We ran PBE on neutral Si on the Ge site in GeO8Si3 (P2/m) (48-atom supercell, referenced to the pure elements) (remark: doubtful: it includes the strain energy of another functional's geometry) and found that its defect formation energy is -3.65 eV. We ran PW91 on the (100) surface of PtPdGeSi (Pmn21) (7.1 Å film) and found that its density of states within about 0.2 eV of the Fermi level is 0.394 states/eV per atom. When BiGa3O7 (R3m) is calculated with GFN1-xTB (tight binding), the volume is 13.1 Å³/atom. When the (001) surface of KSbS2 (C2/c) (14.6 Å film) is calculated with PBEsol, the surface energy is 0.19 J/m2.